According to r²SCAN+D3(BJ), W2Mo2S3Se5 [Cm] (+1% biaxial strain in the (100) plane) has a maximum distance from S to its first-shell neighbors of 2.433 angstrom and a strain along the (100) plane normal of -0.406 %.
According to PET-MAD-S 1.6 (machine-learned potential), PdAu [R-3m] (+1.2% biaxial strain in the (10-10) plane) has a V/N of 16 A^3/atom.
According to DFT (LDA), PbCdTe2 [R-3m] (-2.4% uniaxial strain along [0001]) has a V/N of 29 A^3/atom.
At the PW91 level, Hf3ZrN2 [Amm2] (remark: doubtful: it includes the strain energy of another functional's geometry) shows a heat of formation of -1.3 eV/atom.
At the DFT (PBE) level, a sheet of Bi2ScSbSe2Te4 (+6% biaxial strain in its plane) shows a mh* (harmonic average over directions) of 1.022 m_0, a strain energy of 43.30 meV atom⁻¹ and an average in-plane stress σ2D (+ tensile, − compressive) of 3.198 N/m.
According to DFT (PBE), Cu3Sn [Pmmn] has a D(E) averaged from about 0.2 eV below to about 0.2 eV above EF of 0.282 states/eV per atom.
At the DFT (PBE) level, NbWO4 [Cmmm] shows a D(E) averaged from about 0.2 eV below to about 0.2 eV above EF of 0.497 states/eV per atom.
At the optB88-vdW+U level, MnSbS3 [R-3] (-2.4% biaxial strain in the (0001) plane) shows a maximum site-projected spin moment of 3.568 μB.
According to rigid-ion Morse (force field), zirconium germanate [I41/a] (+2.25% uniaxial strain along [001], other dimensions held) has a strain energy of 5.703 meV atom⁻¹ and a uniaxial stress σ (positive in tension) of 7.248 GPa.
At the DFT (PBE) level, HfTiNb2O8 [I-42m] (remark: doubtful: it includes the strain energy of another functional's geometry) shows a heat of formation of -2.8 eV/atom.
At the DFT (PBEsol) level, WMo2 [Fmmm] (+3% uniaxial strain along [001]) shows a maximum distance from Mo to its first-shell neighbors of 2.767 angstrom and an average transverse strain of -0.872 %.
According to LAK, calcite-type manganese carbonate (-3% biaxial strain in the (0001) plane) has a theoretical minimum direct band gap of 3.594 eV.
According to DFT (LDA), Pd5InAs [P4/mmm] (+3% biaxial strain in the (001) plane, other dimensions held) has a D(E) averaged from about 0.2 eV below to about 0.2 eV above EF of 0.184 states/eV per atom.
At the DFT (LDA) level, 4H-Cu [P63/mmc] (remark: doubtful) shows a D(E) averaged from about 0.2 eV below to about 0.2 eV above EF of 0.298 states/eV per atom.
At the DFT (PBE) level, a sheet of GaTe (remark: doubtful) shows a mh* (harmonic average over directions) of 1.800 m_0.
At the DFT (PBE) level, mercuric sulfate [F-43m] (at 6 GPa) shows a cell length a of 8.251 angstrom, a density of 3.508 g/cm3, a nearest-neighbor distance averaged over all atoms of 1.569 angstrom, a smallest first-neighbour distance of mercury of 2.113 angstrom, a maximum distance from Hg to its first-shell neighbors of 2.113 angstrom and a volumetric change of -8.697 %. In experiments on HgSO4 (Pmn21) at ambient pressure, the density is 6.47 g/cm³.